Calculated properties

We ran r2SCANh on Ag8MnGa7O8S8 (P1) and found that its net spin moment is 0.12 μB per atom. When Hf2B2O7 (Cm) is calculated with a learned potential, on a structure that the potential relaxed and DFT didn't, the equilibrium volume V$_{0}$ from ML force field relaxation only (no DFT relaxation) is 10.32 Å3/atom, the ΔE$_{f}$ with both energy and relaxation from an ML potential instead of DFT is -3.235 eV per atom and the ML-potential decomposition energy (negative if stable, structure relaxed by the potential and not by DFT) is 143 meV/atom.